Calculated properties

[rev-vdW-DF2] the reaction Ru(cymene)* → Ru(cyclo[C(C(CH3)2)CHCHC(CH3)CHCH])* + H* on Ru(10-11), cymene: p-cymene: TS C···H distance (bond cleavage) = 1.57 Å, modulus of the imaginary harmonic frequency of the transition structure on a rigid slab = 949 cm-1, net QTAIM charge on the adsorbate in the transition state = 0.07 e, zero-point energy correction to the forward activation energy = -0.16 eV